Q: What does LDA+SOC give for CrCs2H6Mg (P-3m1, #164)?
A: The magnetic moment is 0.20 μB per atom.

Task: estimate the BEEF-vdW result for Ni2Te3Zr (P2_1/m, #11).
Answer: volume 25.2 Å³ per atom

Task: estimate the PBEsol+SOC result for W substituting for Si (site 1 of 5) in SiC (P3m1) (1 in 20) (remark: doubtful: the moment doesn't fit the electron count, so bands are partly filled on this k-mesh).
Answer: net spin moment of the cell 1.147 μB, largest spin moment on one atom 0.793 μB and largest orbital moment on one atom, in size 0.072 μB

Task: estimate the WC result for Ta substituting for Ti (site 1 of 2) in Ti3GeO8 (P-4m2) (1 in 12) (remark: doubtful: the k-mesh, or the interpolation on it, may be too coarse).
Answer: net spin moment of the cell 0.370 μB and largest spin moment on one atom 0.050 μB